DFT results

We ran LDA on wurtzite GaN alloyed with Be and Si at 4.17% and 4.17% of the cation sites, respectively (stress-free, single Ga$_{44}$Be$_2$Si$_2$N$_{48}$ special quasirandom structure, collective polarization reversal through the hexagonal-BN-like intermediate) (remark: not checked against measurements) and found that its ferroelectric switching barrier is 477.8 meV per formula unit, its ΔE(reversed − initial), same dopant site occupancy is -1.3 meV per formula unit and its spontaneous polarisation along c, taken as half the switched charge is 138.5 μC/cm².
We ran r2SCAN on polar orthorhombic (Pca21) ZrO2 with Zn on 3.12% of the cation sites and compensating vacancies on 1.56% of the O sites ((111) film at +2% biaxial strain, one quasi-random Zr31ZnO63 cell, uniform polarization reversal with the polar and spacer layers swapping roles) (remark: not checked against measurements) and found that its ferroelectric switching barrier is 23.4 meV per formula unit, its ΔE(reversed − initial), same dopant site occupancy is 11.0 meV per formula unit and its spontaneous polarisation along c, taken as half the switched charge is 40.6 μC/cm².